Simulation summary

DSH gives a neutral Se vacancy (V(Se)) (site 6 of 6) in Cd₅ZnSe₆ [#156] (36-atom cell) a calculated widest DOS gap near the Fermi level EF of 1.551 eV and a calculated E_gap (HOMO-LUMO) of 1.551 eV.
HSE06 predicts that a neutral Cl vacancy (V(Cl)) (site 1 of 2) in KCaCl₃ [#63] (30-atom cell) has a calculated widest DOS gap near the Fermi level EF of 4.683 eV, a calculated E_gap (HOMO-LUMO) of 1.195 eV, a total spin moment ms of the cell of 1 μ_B and a largest local magnetic moment (spin contribution) of 0.041 μ_B.